DFT results

a-SiO2 surface at a coverage of 4.1 OH/nm², band of the bend of OH bonded to Si (the higher in wavenumber of 2 such; one mode per cell) at the reacting site before the step O-SiHCl2* + H2O → O-SiHCl(OH)* + HCl (earlier: SiHCl3 binds at O-H and loses Cl as HCl), 1.5 nm² cell
functional: PBEsol
remark: such values missed their lab check in r2SCAN+rVV10; one small patch, and a learned potential made the glass
harmonic frequency: 1178 cm-1

gaseous OsO3F⁻, singlet, anion of: fluorotrioxoosmium
functional: ωB97M-V//ωB97X-D3(BJ)
S–T gap E_triplet − E_singlet (without ZPVE): 0.27 eV

the gas-phase reaction CH2C(NH2)NH2 → CH2C(NH)NH2 + H
functional: r2SCAN-D4//PBE0-D3(BJ)
reaction enthalpy at 298 K: 338.0 kJ mol⁻¹

isolated C⁰–Pd⁰ atom pair, lowest electronic state found, relative to the separate atoms
functional: scalar-relativistic r2SCAN
remark: not checked against measurements
two-body interaction energy at 1 Å separation: 29.03 eV
two-body interaction energy at 1.1 Å separation: 14.78 eV
two-body interaction energy at 1.2 Å separation: 6.423 eV
two-body interaction energy at 1.3 Å separation: 1.494 eV
two-body interaction energy at 1.4 Å separation: -1.347 eV
two-body interaction energy at 1.5 Å separation: -2.879 eV

gas-phase DEA pathway of H2NCH2CH2NH2 with NH2CH2CH2⁻ as the ionic fragment and NH2 as the neutral fragment, parent molecule: ethylenediamine
functional: CCSD(T)//ωB97X-D3(BJ)
remark: not checked against measurements
thermodynamic threshold (T = 0 K): 3.35 eV

Ir(CH2CHCHCH2)* + O* → Ir(CH2CHCCH2)* + OH* step on the (111) surface of Ir
functional: RPBE//rev-vdW-DF2
remark: this method puts whole depositions too far uphill
reaction energy at infinite separation of the adsorbed species: 0.80 eV

SiH2Cl(ads) → SiH2(ads) + Cl(ads) on CoSi2(110) with mixed Co/Si termination
functional: r2SCAN+rVV10//rev-vdW-DF2
remark: the same calculation in rev-vdW-DF2 missed its lab check
intrinsic activation energy of the surface step, from the adsorbed reactant: 0.58 eV

3C-carborundum, O atom occupying a C lattice site, with the pure elements as reservoirs
functional: rev-vdW-DF2 with HSE06 band edges
remark: not checked against measurements
defect formation energy at mid-gap: -2.40 eV
favoured charge state with the Fermi energy at the middle of the band gap: 2 e

β-Si3N4(0001) functionalized with NH2 at 6.0/nm² and NH at 6.0/nm², band of the antisymmetric N-H stretch of hydrogen-bonded NH2 bonded to Si (one mode per cell) at the reacting site before the step N-MoF5* + N2H4 → N-MoF4(NHNH2)* + HF (earlier: MoF6 binds at N-H and loses F as HF; one surface proton had also moved), 1.5 nm² cell
functional: PBEsol
remark: not checked against measurements
infrared intensity I_⊥ (per cell, field perpendicular to the surface plane): 18 km/mol

aqueous-phase OH⁻-induced Zn–O cleavage of Zn(OH)(H2O)2–OGa(OH)2(H2O) (a cluster representing an oxide of In, Ga, Zn or Sn, such as IGZO or ITO), 3 further explicit waters, etchant at 1 mol/L, hydrolysis
functional: ωB97M-V/SMD//B3LYP-D4
remark: this method missed its lab check; the change with temperature is unreliable; the metal has fewer neighbors than in many solids, so may react far more easily than its film; the metal may hold too few waters; ωB97M-V's barriers on metals are below measured ones; forms with a further bridge, which can be much lower, were left out
effective activation Gibbs energy at 80 °C (maximum rise above the lowest preceding minimum, reactants included): 27.9 kJ mol⁻¹
common logarithm of the transition-state theory (TST) rate per bond per second in 1 molar etchant at 80 °C: 8.7

one Ga atom on free-standing pristine monolayer 1T-HfS2
functional: HSE06+rVV10 on r2SCAN+rVV10 geometries
remark: the same calculation in r2SCAN+rVV10 missed its lab check
adsorption energy at the most stable site, relative to the isolated atom (positive = bound): 2.21 eV

clean Ru(0001), trichloro(cyclopentadienyl)hafnium adsorbed on a full inhibitor layer of butanethiol (bound by BuSH → C4H9S* + ½ H2; 5.7 per nm²), less one molecule per cell,, 1.57 nm² cell, gas at 10 Pa
functional: transition-state theory on r2SCAN+rVV10
remark: not checked against measurements; with estimated vibrations
log10 θ_mol,eq (fractional, non-reactive) at 250 °C: -9.1

the gas-phase reaction TeFCl → TeCl + F
functional: ωB97M-V//PBE0-D3(BJ)
remark: spin-orbit coupling is treated only roughly
BDE_298: 341.3 kJ mol⁻¹
Gibbs free energy of reaction at 298 K and 1 bar: 308 kJ mol⁻¹
Gibbs free energy of reaction at 500 K and 1 bar: 284 kJ mol⁻¹
Gibbs free energy of reaction at 700 K and 1 bar: 261 kJ mol⁻¹

m-HfO2 (110) slab in vacuum (P21/c, 16 cation layers), bare
functional: r2SCAN on r2SCAN+rVV10 geometries
remark: not checked against measurements
surface energy (mean of both faces): 1.66 J m⁻²
E_rel (reference: bulk monoclinic P21/c): 245.8 meV per cation
vacuum-level difference ΔE_vac between the two sides (absolute value): 0.00 eV

amorphous phase of In-Ga-Zn-O with 1:2:1 cation stoichiometry, H atom (of a hydroxyl; nearest O at 1.001 and 1.65 Å; its O has Ga at 1.87 Å (which has 4 O), In at 2.13 Å (5 O)) at interstitial H (charge +1; as a hydroxyl; nearest metals In at 2.5 Å, Ga at 2.5 Å, In at 2.6 Å, Ga at 3.0 Å and Ga at 3.0 Å)
functional: LAK on r2SCAN geometries
remark: such values missed their lab check, which had only other elements; a learned potential made the glass; includes a lasting rearrangement of the glass
C_Q(²H): 0.190 MHz
EFG asymmetry parameter η: 0.16

gas-phase dissociative electron attachment e⁻ + V(NMe2)2 → V(NMe2) + NMe2⁻
functional: PBE0-D3(BJ)//ωB97X-D3(BJ)
remark: not checked against measurements
thermodynamic threshold (T = 0 K): 2.67 eV

Cl impurity in the Σ5 (001) twist GB of bcc Mo, one solute atom per 0.99 nm²
functional: PBEsol
remark: the same calculation in r2SCAN missed its lab check
impurity segregation energy from substitutional solution in bulk molybdenum, energetically most favourable site (negative if bound): -1.89 eV

short-circuited metal-ferroelectric-metal capacitor of P4mm PbTiO3(001) with SrO-terminated SrRuO3(001) as the metal, 13 cation planes thick, ending in TiO2, cubic perovskite SrRuO3 strained to fit the film, abrupt single-domain model, polarity named as it started, planes counted from the interface that the polarization points away from
functional: r2SCAN+rVV10
remark: not checked against measurements; the film lost most of its polarization as it relaxed
g(E_F) for cation layer 13: 0.016 per eV per cation

gas-phase electron-impact dissociative ionization e + CBr2I → CBrI⁺ + Br + 2e
functional: B2GP-PLYP-D3(BJ)//ωB97X-D3(BJ)
remark: not checked against measurements
thermodynamic threshold (T = 0 K): 10.75 eV

melt-quenched amorphous InGaZnO4 (quench rate 3 K/ps), H atom (neighbours Ga at 1.61 Å (which has 3 O), Zn at 1.72 Å (3 O); nearest O at 2.54 and 2.77 Å) at an O vacancy holding one H (charge +1; as H on metal; the missing O was bonded to 2 Ga and 1 Zn; nearest metals Ga at 1.7 Å, Zn at 1.8 Å, Ga at 2.1 Å, Zn at 3.6 Å and In at 3.6 Å)
functional: LAK on r2SCAN geometries
remark: such values missed their lab check, which had only other elements; a learned potential made the glass; includes a lasting rearrangement of the glass
C_Q(²H): 0.103 MHz
EFG asymmetry parameter η: 0.12

Re single atom on defective free-standing graphene with one C vacancy
functional: RPBE on r2SCAN+rVV10 geometries
remark: the same calculation in r2SCAN+rVV10 missed its lab check
energy relative to an adatom on the pristine sheet at its deepest site: -7.94 eV
ΔE_TS for passing through the sheet (ref. adatom on pristine sheet): -4.12 eV

SiO2-covered Si(001) (model #3), Si dangling bond (backed by two Si and one O) (charge 0; spin moment 1 μB; 0.8 Å into the Si from the interface; nearest its centre are Si at 0.0 Å, O at 1.6 Å and Si at 2.3 Å) in a stack
functional: PBEsol on HSE06 geometries
remark: atoms' shifts narrowly missed their lab check; one small model of the interface
defect-induced O 1s BE shift in the initial-state approximation (one atom, 3.7 Å from the defect center): 0.02 eV
defect-induced Si 2p XPS binding energy shift in the initial-state approximation, averaged over the 3 atoms forming the lower-valued of 2 sets located 3.8 Å from the center of the defect: -0.02 eV
initial-state contribution to the defect-induced Si 2p binding-energy shift ΔE_B, averaged over 2 atoms 3.8 Å from the defect center (algebraically higher of 2 distinct shifts at that distance): 0.04 eV
defect-induced O 1s BE shift in the initial-state approximation (one atom, 3.8 Å from the defect center): 0.02 eV
mean initial-state Si 2p core-level shift (CLS) in binding energy due to the defect for 2 atoms at 3.9 Å from its centre: 0.01 eV
defect-induced O 1s BE shift in the initial-state approximation (one atom, 3.9 Å from the defect center): -0.04 eV

Pca2_1 ZrO2:(Y,Ga) with 6.25% Y and 6.25% Ga on the cation sublattice and 3.12% charge-compensating V_O on the O sublattice, stress-free, one quasi-random Zr28Y2Ga2O62 cell, single domain, axis 1 the long one and 3 along the polarization as counted from fluorite
functional: PBEsol
remark: not checked against measurements; functionals disagree widely
piezo coefficient d33: -5.0 pm/V
thin-film piezoelectric coefficient d33,f along c, substrate-clamped: -4.73 pm/V

Si (elemental silicon), substitutional Se neighboring N in an interstitial position, charge +1, Cs symmetry, local vibrational mode: the highest of 3
functional: HSE06 at r2SCAN's lattice
harmonic vibrational frequency (64-site supercell, single k-point): 1061 cm-1